First-principles data

formula  symmetry  system  method  remark  result  observed
orthorhombic silicon ditelluride  Ibam, #72  -  vdW-DF3-opt1  without LO-TO splitting  maximum zone-center phonon frequency (no LO-TO splitting) 392 cm^-1  -
orthorhombic As1 B5 N3 P1  Imm2, #44  -  DFT (PBEsol)  -  calculated E_g 0.20 eV  -
tetragonal Hf1 O8 Pb1 Zr2  I-42m, #121  at p = 2.5 GPa  HSE06 hybrid DFT  -  calculated smallest direct gap 3.692 eV  -
cubic Al1 Pt1 Ti6  Pm-3, #200  -  PET-MAD-S 1.6 (machine-learned potential)  -  modulus of rigidity (Hill average) 40.86 GPa; E_Hill 110.3 GPa; C11 195.8 GPa; C12 85.92 GPa; C44 33.46 GPa; Poisson's ratio from the Hill-averaged bulk and shear moduli 0.350  -
monoclinic Co1 Pd1 Si2  P2_1, #4  -  DFT (PBEsol)  without LO-TO splitting  maximum zone-center phonon frequency (no LO-TO splitting) 377 cm^-1  -
Zn2Cl3Br  Pmm2  -  r²SCAN+D3(BJ)  -  lowest zone-center optical phonon frequency (negative if imaginary) 34.84 cm^-1  -
cubic indium(III) oxide  -  +2.4% equibiaxial strain in (001), other strain components zero  GW (G₀W₀@r²SCAN)  -  calculated smallest direct gap 1.571 eV  unstrained In2O3 (bixbyite, Ia-3): band gap 2.9 eV
Zr2ZnAl3  R-3m  -  DFT (PBEsol)  -  average DOS within approximately ±0.2 eV of the Fermi level 0.500 states/eV per atom; free-carrier plasma energy averaged over all directions 2.638 eV; ab-plane unscreened plasma frequency 2.675 eV; unscreened plasma frequency along c 2.563 eV; direction-averaged resistivity scaling figure of merit (ρ_0λ) 23.68 10⁻¹⁶ Ω m²; (ρλ)_ab 23.07 10⁻¹⁶ Ω m²  -